Compound  Space group  Functional  Imaginary dielectric function ε<sub>2</sub> (interband only) at 0.5 eV  Imaginary dielectric function ε<sub>2</sub> (interband only) at 0.75 eV  Imaginary dielectric function ε<sub>2</sub> (interband only) at 1 eV  Imaginary dielectric function ε<sub>2</sub> (interband only) at 1.25 eV  Imaginary dielectric function ε<sub>2</sub> (interband only) at 1.5 eV  Imaginary dielectric function ε<sub>2</sub> (interband only) at 2 eV
Gd<sub>3</sub>AlO  Pm-3m, #221  r2SCAN meta-GGA  36  36  26  26  28  20